Simulation summary

We ran r2SCAN on ordered ZnSe₀.₅Te₀.₅ (P3m1, No. 156) (uniaxial [0001] strain of -1.2%) and found that its directionally averaged hole effective mass (harmonic mean) is 0.318 mₑ, its strain energy E_s is 1.208 meV atom⁻¹ and its σ (uniaxial, tension positive) is -1.168 GPa.
When Cd2 O6 Sn1 Ti1 (R3, No. 146) is calculated with r2SCAN (remark: doubtful), the directionally averaged hole effective mass (harmonic mean) is 1.352 mₑ.
When ordered Cd₀.₅Zn₀.₅Se₀.₂₅S₀.₂₅Te₀.₅ (P3m1, No. 156) (with the lattice vectors of Hg₂Zn₂SeSTe₂) is calculated with PBEsol, the directionally averaged hole effective mass (harmonic mean) is 0.197 mₑ.
We ran r2SCAN on ordered ZnSe₀.₅S₀.₅ (P3m1, No. 156) and found that its directionally averaged hole effective mass (harmonic mean) is 0.389 mₑ.